Calculated properties

When Zn substituting for Ga (4-fold site) in Ga2AlInO6 in Cm (1 in 6) is calculated with PBEsol (remark: doubtful: a missing or small moment may come from starting with too little spin, or none), the net spin magnetisation per cell is 0.000 μB and the maximum atom-resolved spin moment is 0.000 μB. We ran optB88-vdW on a film, in (110) orientation, of CdPtY (about 8 Å thick, with Hg for the outermost Cd) and found that its calculated band gap is 0.00 eV. When the (001) surface plane of WTi₂Si₆ in C222, orthorhombic (19.4 Å film) is calculated with r2SCAN, the work function φ is 3.74 eV. We ran r2SCAN on a (001) film of TiAu2 (about 13 Å thick) (remark: doubtful) and found that its spin polarization P close to the Fermi level is 23.39 %. We ran rev-vdW-DF2 on the (100) surface plane of SnSi₂Ge₃ in Pmn2₁, orthorhombic (8.2 Å film, hydrogen-capped) and found that its E_vac − E_CBM is 3.56 eV. When Ni (Fm-3m) is measured, the mean surface energy is 1.9 J/m² (at high temperature, weighted wire creep). We ran revPBE on the (111) surface plane of nickel (7.9 Å film) (remark: doubtful: it includes the strain energy of another functional's geometry) and found that its surface energy per unit area is 1.68 J/m². When the (110) surface plane of Heusler SnFe₂Ti in Fm3̄m, cubic (4.2 Å film) is calculated with PBE (remark: doubtful), the work function φ is 4.13 eV. When Cu₃Ni₂ in C2/m, monoclinic is calculated with PET-OMat-S (machine-learned potential), the atomic volume is 11.3 A^3/atom. We ran SevenNet-l3i5 (machine-learned potential) on an O-on-C substitution (next to 2 Hf and 4 Ta) in Ta₃HfC₄ in Pm3̄m, cubic (1 in 16) and found that its ΔE_sub is -1.80 eV. We ran LDA on the (001) surface plane of NiCo₅ in P2/m, monoclinic (6.0 Å film) and found that its DOS near EF (about ±0.2 eV) is 1.446 states/eV per atom, its spin polarization P close to the Fermi level is -78.48 % and its maximum atom-resolved spin moment is 1.696 μB. We ran PBEsol on a film, in (110) orientation, of FeNi (about 10 Å thick, with Al for the outermost Fe) (remark: doubtful) and found that its spin polarization P close to the Fermi level is -29.54 %. When a Sn-on-Al substitution (next to 1 As and 3 P) in Al₂Ga₃P₃As₂ in Cm, monoclinic (1 in 6) is calculated with r2SCAN, the ΔE_sub is 2.44 eV. We ran PET-MAD-S 1.6 (machine-learned potential) on Hg₂AsI in R3m, rhombohedral and found that its GH is 7.62 GPa, its polycrystalline Young's modulus (Hill) is 20.89 GPa, its elastic stiffness constant C11 is 54.24 GPa, its elastic stiffness constant C12 is 31.42 GPa, its elastic stiffness constant C13 is 10.14 GPa and its elastic stiffness constant C33 is 39.99 GPa. When a neutral Al vacancy (site 1 of 2) in Al₂Ru₄NbTi in P4/mmm, tetragonal (32-atom cell, from the pure elements) is calculated with MACE-MPA-0 (machine-learned potential), the energy of formation is 4.37 eV. We ran PBEsol on an Ag-on-Ru substitution in Heusler Ru₂AlTi (1 in 16) (remark: doubtful: the average over energy may be far from the value at the Fermi level itself, and can even change the other way) and found that its DOS near EF (about ±0.4 eV) is 0.554 states/eV per atom. When a neutral Ga vacancy in GaAl3As3Sb in R3m (32-atom cell) is calculated with PBE, the calculated widest DOS gap near the Fermi level EF is 0.635 eV and the calculated HOMO-LUMO energy gap ΔEHL is 0.000 eV.